According to r²SCAN+rVV10, Ca3Zr2O7 [Cmcm] has an E_form of -3.5 eV atom⁻¹.
At the DFT (r2SCAN) level, CuAl4Sb3Te2 [#119] shows a computed energy gap of 1.1 eV.
According to Meep, on r²SCAN with the gap of HSE06, Ge2As2S7 [#7] has a wire-grid polarisation extinction ratio for 193 nm light of 43.7 dB and a wire-grid transmission for the passed polarisation at 193 nm of 27 %.
According to DFT (r2SCAN), a (1 1 0)-oriented surface of Ba2MoO5 [#19] has a surface formation energy of 0.5 J/m2.
At the r²SCAN's harmonic phonons, and in part a learned potential's expansion of a structure that it relaxed and DFT didn't level, hexagonal delafossite copper scandium oxide shows a zero-point renormalization of the band gap (r2SCAN phonons) of -291 meV, a ΔE_g(300 K) vs. the clamped-nuclei gap (r²SCAN phonons) of -373 meV and a dE_g/dT near 300 K (r2SCAN phonons) of -0.416 meV/K.
At the linear response in r²SCAN level, Ti8N7 [#225] shows a λ_ep of 0.89.
At the AMSET without the carriers' screening of phonons (r²SCAN's bands fitted to HSE06's, with spin-orbit coupling) level, WMoO6 [#146] (temperature: 900, bands: hse06, carriers: electrons, doping: 19) shows a relative contribution of polar optical phonons to electron scattering in the pure crystal at 900 K of 82 %, an electron POP scattering rate at 900 K (undoped crystal) of 421.1 per ps, an n-type electrical conductivity from AMSET at a carrier density of 10¹⁹ cm⁻³ and T = 900 K of 4 S/cm and a Seebeck coefficient calculated with AMSET at 900 K and an electron concentration of 10¹⁹ cm⁻³ of -569 μV/K.
At the DFT (r2SCAN) level, the (101) surface of Mg2TiB6 [Pbam] shows a surface formation energy of 2.4 J/m2.
According to DFT (r2SCAN), Ca2TaSi6N11 [#100] has an E_form of -1.3 eV atom⁻¹.
At the DFT (r2SCAN) level, Sc4SiSe3 [#139] shows a magnetization M of 0.0 Bohr magnetons per atom.
At the DFT (r2SCAN) level, MgNi3O7 [R-3] shows a volumetric mass density of 4.61 g/cm^3, a ΔE vs. competing phases of 35 meV/atom and a cohesion energy of 4.49 eV atom⁻¹.
According to DFT (r2SCAN), Ca2Al3Hf18N23 [#160] (wavelength: 800, thickness: 10) has a smallest eigenvalue of the plasma frequency tensor of 0.04 eV, a median-to-maximum ratio of the plasma frequencies along the three principal axes of 1, an energy width ΔE of the transparent range above the lowest plasmon resonance of 0.25 eV, a reflectance R at λ = 800 nm of 96 %, a localised surface plasmon Q factor (−ε_1/ε_2) for 800 nm light of 10.72 and a L* value of 96.
According to hybrid DFT (HSE06), β′-molybdenum trioxide (window: 50 250) has a wavenumber of the most intense infrared band in the 50–250 cm⁻¹ region (HSE06) of 87 cm-1, an integrated intensity of the most intense IR peak in the 50–250 cm⁻¹ region calculated with HSE06 of 3132 km/mol per formula unit, a volume-normalised total infrared band strength in the range 50–250 cm⁻¹ at the HSE06 level of 56.39 km/mol per Å³, a HSE06 intensity of the strongest IR-active mode in the 50–250 cm⁻¹ region, normalized to the summed IR intensity of the entire spectrum of 36 % and a highest Γ-point phonon frequency without LO–TO splitting (HSE06) of 1080 cm-1. Experimentally, MoO3 (α, orthorhombic, Pnma) has a highest zone-centre phonon of 995 cm⁻¹ (powder, Raman-active modes only, Raman scattering).
At the DFT-PBEsol level, BaLa5In2 [#123] shows a B_0 of 38 GPa.
At the r²SCANh level, CsCdP7 [#146] shows an atomic volume of 31 Å^3/atom.
At the DFT-PBEsol level, LiMgAu2Sn2 [#115] (wavelength: 633, thickness: 10) shows a reflectance contrast between polarisations at 633 nm of 2 points.